First-principles data

With PET-OMAD-S (machine-learned potential), we obtain for In4AlPAs4 [Cm] a lowest Γ-point phonon frequency excluding acoustic modes (imaginary reported as negative) of 46.15 1/cm.
With PBEsol, we obtain for O10 Ta3 V1 [P4mm, No. 99] a volumetric mass density of 4.987 g/cc, a mean nearest-neighbor separation of 1.854 angstrom, a lattice constant a of 5.169 angstrom, a unit cell dimension c of 9.394 angstrom and an average V-site bond length (5 nearest neighbors) of 1.804 angstrom.
With PBE, we obtain for Fe11 Lu1 Mn1 [Imm2, No. 44] a net magnetic moment μ of 1.5 μB per atom.
Calculations on pre-perovskite lead(II) titanate [I4/m, No. 87] with PBEsol yield an effective mass of electrons of 1.03 m_0.
Calculations on NbRuMo2 [Fm-3m] with PBEsol yield a lowest Γ-point phonon frequency excluding acoustic modes (imaginary reported as negative) of 80.26 1/cm.
With MACE-MPA-0 (machine-learned potential), we obtain for Sr3ZrTi2O9 [P4/mmm] (+0.8% biaxial strain in the (001) plane) an E_strain of 1.783 meV/atom and a mean in-plane stress (negative in compression) of 2.671 GPa.
With PBEsol, we obtain for gamma-TiH [P42/mmc] a DOS within ~0.2 eV of E_F of 0.576 states/eV per atom and a mean magnitude of the group velocity on the Fermi surface of 2.476 10⁵ m/s.
Calculations on In5PAs2Sb2 [R3m] (+1.5% biaxial strain in the (0001) plane) with PBE (remark: doubtful) yield a DOS within ~0.2 eV of E_F of 0.048 states/eV per atom.